DFT results

| Formula | Symmetry | Case | Functional | Result |
|---|---|---|---|---|
| monoclinic PbSnSi | Cm | - | PBEsol | D(E) averaged from about 0.2 eV below to about 0.2 eV above E_F 0.133 states/eV per atom |
| cubic platinum monosilicide | F4̄3m | - | AM05 | D(E) averaged from about 0.2 eV below to about 0.2 eV above E_F 0.403 states/eV per atom; Fermi-surface average of v_F 9.569 10⁵ m/s |
| orthorhombic PbGaLu | Imma | - | revPBE+D3(BJ) | D(E) averaged from about 0.2 eV below to about 0.2 eV above E_F 0.574 states/eV per atom |
| tetragonal Ni₃Co₃FeGe | P4mm | uniaxial strain ε = -2.4% along [100] | PBEsol | D(E) averaged from about 0.2 eV below to about 0.2 eV above E_F 0.941 states/eV per atom; spin polarization near E_F -35.53 %; maximum spin magnetic moment on a single atom 2.497 Bohr magnetons; elastic strain energy 2.642 meV per atom; uniaxial stress σ (positive in tension) -3.272 GPa |